{"compound": "ScNi2Si2", "space_group": "I4/mmm", "system": "Co_Ni defect, 25% Co", "method": "GGA-PBE", "N(E) within ~0.4 eV of E_F [states/eV per atom]": 0.652, "spin polarization near the Fermi level [%]": 0.33, "net spin magnetic moment per cell [Bohr magnetons]": 0.910, "highest spin magnetic moment among all atomic sites [Bohr magnetons]": 0.534}